First-principles data

## calcite lutetium borate [No. 167]
DFT (r2SCAN) results
calculated minimum direct band gap: 6.11 eV